According to r2SCAN, rhombohedral Ag1 B1 Pt1 (0001) (#166) (top layer Ag, then Pt) has a surface energy of 0.80 J/m2.
According to r2SCAN+U+rVV10, α-CoC<sub>2</sub>O<sub>4</sub>·2H<sub>2</sub>O (100) (top layer H, then O) has an outer atoms move out from slab middle (H) of -0.09 Å.
At the r2SCAN with HSE06 band edges level, Zr on Dy's site in Ba2DySbO6 (Fm-3m) (in the growth that favours it most) shows a formation energy with Fermi level in mid gap of -0.29 eV.
At the r2SCAN level, a neutral Hf vacancy in HfTi7N8 (Fm-3m) (Hf-rich) shows a formation energy of 2.57 eV.
At the r2SCAN with HSE06 band edges level, a Cl<sub>S</sub> center in orthorhombic Ag3 P1 S4 (#31) (4b (0.22, 0.66, 0.57)) (remark: further charges may be stable) shows an emission width at 300 K (hole capture at charge -1) of 0.38 eV.
According to r2SCAN, tetragonal Cs2 O12 Sr1 V4 (100) (#123) (top layer half a plane of CsSr, then 4 O) has a surface energy of 0.52 J/m2.
At the r2SCAN level, a neutral Y vacancy in YSc3O6 (Ia-3) (Y-rich) shows a unrelaxed formation energy of 15.12 eV and a change of net moment of 1 μB.
At the r2SCAN with HSE06 band edges level, a F<sub>S</sub> center in rhombohedral In1 S2 Sc1 (#166) (defect formation energy minimized over growth conditions) shows a formation energy with Fermi level in mid gap of 0.64 eV.
According to r2SCAN, a random alloy of Sc0.5Zr0.5Al3 (Pm-3m) has a mean nearest neighbour distances (Sc–Al) of 2.88 Å and a mean nearest neighbour distances (Zr–Al) of 2.89 Å.
According to r2SCAN, a randomly substituted solid solution of MnPt<sub>0.75</sub>Ir<sub>0.25</sub> (#123) has a mean sizes of spin moments in atomic spheres (Mn) of 3.93 μB.
At the r2SCAN level, tetragonal La1 Ni2 P2 (103) (#139) (top layer Ni, then P) shows a surface energy of 0.86 J/m2.
At the r2SCAN level, a randomly substituted solid solution of Y<sub>0.75</sub>Sn<sub>0.25</sub>MgCu<sub>4</sub> (#216) shows a mixing energy of 13.1 meV/atom, an interaction parameter of 0.419 eV per shared site, a density of 6.86 g/cm³ and a volume above Vegard's law of 0.3 %.
According to r2SCAN with HSE06 band edges, a Zn<sub>S</sub> center in zinc-blende ZnS has an emission width at 300 K (hole capture at charge +1) of 0.41 eV.
According to r2SCAN with HSE06 band edges, a Va<sub>Sb</sub> center in cubic Pt1 Sb1 Tm1 (#216) (defect formation energy minimized over growth conditions) has a formation energy with Fermi level in mid gap of 3.15 eV.
At the HSE06 level, a nearest-neighbor Ge<sub>Si</sub>–Fe<sub>i</sub> pair in diamond cubic Si shows a binding energy (positive if they attract) (Ge_Si(0) + Fe_i(+1) → Ge_Si–Fe_i(+1)) of -0.01 eV and a binding energy (positive if they attract) (Ge_Si(0) + Fe_i(0) → Ge_Si–Fe_i(0)) of -0.04 eV.
According to r2SCAN+rVV10 with HSE06 band edges, a Tm<sub>In</sub> center in orthorhombic Ba1 In2 Se4 (#70) (Wyck. 32h, x/a = 0.09, y/b = 0.3, z/c = 0.25) has an emission width at 300 K (hole capture at charge -2) of 0.39 eV.
According to r2SCAN, orthorhombic F1 In1 O1 (011) (#70) (top layer half a plane of F, then O, from the bulk band edges) has an electron affinity of 5.05 eV.
According to r2SCAN with HSE06 band edges, a Sn<sub>Zn</sub> center in kesterite Cu<sub>2</sub>ZnSnS<sub>4</sub> (defect formation energy minimized over growth conditions) (remark: further charges may be stable) has a formation energy with Fermi level at valence band top (charge +2) of -0.03 eV, a formation energy with Fermi level at valence band top (charge +1) of 0.60 eV and a formation energy with Fermi level at valence band top (charge 0) of 1.49 eV.
According to r2SCAN+rVV10, a randomly substituted solid solution of Ge<sub>0.867</sub>Ru<sub>0.133</sub>Te (#160) has a mixing energy of 9.0 meV/atom, an interaction parameter of 0.155 eV per shared site, a net spin moment of 0.00 μB/atom, a density of 6.62 g/cm³ and a volume above Vegard's law of -2.2 %.
According to r2SCAN+rVV10 with HSE06 band edges, a Hf<sub>Bi</sub> center in monoclinic Bi1 Sb1 Te3 (#10) (defect formation energy minimized over growth conditions) (remark: further charges may be stable) has a formation energy with Fermi level in mid gap of 0.56 eV.
At the HSE06 level, a nearest-neighbor La<sub>Zr</sub>–F<sub>i</sub> pair in m-ZrO<sub>2</sub> (remark: La_Zr–F_i(+1) can rearrange into a lower defect; the host may rearrange around La_Zr–F_i(+1); a lower state of La_Zr–F_i(+1) may be missing; the host may rearrange around La_Zr(+2); F_i(+1) can rearrange into a lower defect; F_i can rearrange into a lower defect) shows a binding energy (positive if they attract) (Fermi level at the host's own trapped hole's level) of 2.10 eV.
At the r2SCAN level, tetragonal N1 Ni1 O1 Sc1 (110) (#123) (top layer N1 Ni1 O1 Sc1, then N1 Ni1 O1 Sc1) shows a moment within spheres of topmost atoms (Ni) of 1.50 μB.
At the HSE06 level, rhombohedral Al<sub>4</sub>C<sub>3</sub> (0001) (top layer Al, then C, from the bulk band edges) shows an ionization energy of 4.48 eV.
According to r2SCAN, hexagonal Au1 In1 Pr1 (11-21) (#189) (top layer half a plane of AuIn, then 2 Au and, on the other side, top layer half a plane of AuIn, then Pr) has a mean surface energy of 1.06 J/m² and a mean tensile surface stress averaged over directions of 1.0 N/m.
At the r2SCAN+rVV10 with HSE06 band edges level, a Cr<sub>Li</sub> center in trigonal Br6 Ca1 Li1 Y1 (#163) (defect formation energy minimized over growth conditions) shows a formation energy with Fermi level at valence band top (charge +2) of -3.64 eV, a formation energy with Fermi level at valence band top (charge +1) of -2.19 eV, a formation energy with Fermi level at valence band top (charge 0) of 0.97 eV and a formation energy with Fermi level at valence band top (charge -1) of 6.42 eV.
At the r2SCAN with HSE06 band edges level, interstitial H in AgCuHgSiS4 (I-4) (in the growth that favours it most) (remark: further charges may be stable) shows a formation energy with Fermi level in mid gap of 1.17 eV.
According to r2SCAN, monoclinic Cu2 Hf1 S5 Sr2 (#12) has an energy above hull of 0.0 meV/atom, a cohesive energy of 4.88 eV/atom, a density of 5.16 g/cm³ and a formation energy with spin-orbit coupling of -1.632 eV/atom.
At the r2SCAN with HSE06 band edges level, a Va<sub>Ge</sub> center in pyrochlore Y<sub>2</sub>Ge<sub>2</sub>O<sub>7</sub> (#227) shows a transition level above valence band (-3/-4) of 2.67 eV and a transition level below conduction band (-3/-4) of 2.52 eV.
According to r2SCAN+rVV10, the (20-1) surface of Cu2ZnSnTeSe3 (Cm) (ending in Se over 2 Cu and, on the other side, ending in ZnSe2 over Sn) has a mean surface energy of 0.54 J/m² and a mean tensile surface stress averaged over directions of 0.9 N/m.
According to r2SCAN+rVV10, triclinic Au1 O3 Se1 (010) (#2) (top layer Se, then O, from the bulk band edges) has an ionization energy of 6.17 eV.
At the r2SCAN level, the (100) surface of SrMgSi2P4 (I-4) (ending in P over P and SrMgSi2) shows a surface energy of 0.78 J/m2.
According to r2SCAN+rVV10 with HSE06 band edges, a Ca<sub>Sr</sub> center in orthorhombic Ca3 Sr1 Te4 (#65) (defect formation energy minimized over growth conditions) has a formation energy with Fermi level at valence band top (charge 0) of -0.06 eV.